Computed values

Ge substituting for Ga adjacent to As substituting for N in wurtzite GaN (P6$_3$mc) (charge +1, atom: As with 1 Ge at 2.24 Å and 3 Ga at 2.27 to 2.28 Å, part of the defect) was studied in PBEsol ΔSCF on r²SCAN geometries (remark: such values missed their lab check), where its As 3d core-level shift with respect to As_Ga in the +2 charge state equals -3.88 eV.
Within PBEsol ΔSCF on HSE06 geometries, an As atom (bonded to 1 As at 2.52 Å and 2 Ga at 2.52 to 2.55 Å; 1.5 Å from the defect's centre; 0.8 Å into the GaAs from the interface) at an As dangling bond (backed by two Ga) with added Cl (charge 0; 0.5 Å into the GaAs from the interface) in a stack of Al$_2$O$_3$ on arsenic-terminated (001) GaAs (remark: atoms' shifts narrowly missed their lab check; one small model of the interface; the passivant doesn't stay bonded at the defect; the defect has rebonded away from its first site) is found to have a ΔBE(As 3d) vs. the interior average of defect-free GaAs of 0.18 eV, an arsenic 3d chemical shift excluding final-state screening, referred to the average photoemission line inside the GaAs without the defect of 0.19 eV and a final-state contribution to the As 3d binding-energy shift relative to the mean line inside defect-free GaAs of -0.01 eV.
Within HSE06 ΔSCF, an As atom (bonded to 1 O at 2.00 Å, 1 Ga at 2.51 Å and 1 In at 2.70 Å; bonded to the added O; 1.1 Å into the In0.5Ga0.5As from the interface) at an As dangling bond (backed by one Al, one Ga and one In) with added OH (charge 0; 0.6 Å into the In0.5Ga0.5As from the interface) in a stack of Al$_2$O$_3$ on arsenic-terminated (001) In$_{0.5}$Ga$_{0.5}$As (remark: atoms' shifts narrowly missed their lab check; one small model of the interface; the alloy is an ordered stand-in) is found to have a ΔBE(As 3d) vs. the interior average of defect-free In$_{0.5}$Ga$_{0.5}$As of 1.20 eV.
Within r²SCAN ΔSCF, As on Ge's site next to In on Ge's site in diamond-cubic Ge (Fd-3m) (at the measured lattice, charge 0, atom: As with 3 Ge at 2.46 Å and 1 In at 2.62 Å, part of the defect) (remark: such values missed their lab check; one k-point can split like atoms by about 0.3 eV) is found to have an As 3d core-level shift with respect to As_Ge in the +1 charge state of -0.56 eV, an initial-state term of ΔE$_B$(As 3d) (reference: As on the Ge site, defect charge +1) of -0.62 eV and a final-state screening term in ΔE$_B$(As 3d) relative to As_Ge(q = +1) of 0.06 eV.
Be substituting for Ga adjacent to As on the Ga site in zincblende GaAs (charge -1, atom: As with 4 As at 2.57 to 2.64 Å, part of the defect) was studied in PBEsol ΔSCF on r²SCAN geometries (remark: such values missed their lab check; one k-point can split like atoms by about 0.3 eV; less sure, as charge may have moved towards the hole), where its As 3d core-level shift relative to the perfect crystal equals 0.42 eV.